First-principles data

NaAu(SO₄)₂ (P2₁/c, no. 14) by r2SCAN → net moment 0.00 μB per atom
ordered Ta₀.₅Nb₀.₅O₂Br (P2₁/m, no. 11) by r²SCAN+rVV10 → density 6.03 g/cm³, energy above competing phases 5 meV/atom, cohesive energy 6.13 eV/atom
AuPbBi (I4mm, no. 107) by r2SCAN → density 12.75 g/cm³, energy above competing phases 105 meV/atom, cohesive energy 2.81 eV/atom, states at Fermi level 0.38 per eV per atom
LiPt₂Al (I4/mmm, no. 139) by r2SCAN → net moment 0.00 μB per atom
LaIrSi2 (Cmcm) by PBEsol with the coupling to phonons → Sommerfeld coefficient γ 6.97 mJ/(mol K²)
MgThN2 (I41/amd) by r2SCAN → calculated least direct gap 1.50 eV
Na₂Nb₄O₁₁ (Cm, no. 8) by at 0 K, r²SCAN → largest clamped Pockels coefficient r 57.22 pm/V, largest clamped n³r 604.6 pm/V, clamped n³r over the permittivity along the field in the best direction 14.20 pm/V
InPS₄ (I-4, no. 82) by r²SCAN+rVV10 with independent particles and r²SCAN+rVV10's gap → electronic permittivity by independent particles 6.04, Abbe number 9.6, spread of the onset of absorption between polarisations 0.38 eV
ScIrSb (Pnma, no. 62) by r2SCAN → volume 19.4 Å³ per atom
LiMg2In2 (Immm) by r2SCAN → net moment 0.00 μB per atom
SrTiN₂ (P4/nmm, no. 129) by PBEsol, quasi-harmonic to first order → mean linear thermal expansion at 300 K by PBEsol 7.9 10⁻⁶/K, mean linear thermal expansion from 300 to 1000 K by PBEsol 9.1 10⁻⁶/K, mean Grüneisen parameter at 300 K by PBEsol 1.32
PdGeSe (Pca2₁, no. 29) by HSE06 → calculated band gap 0.08 eV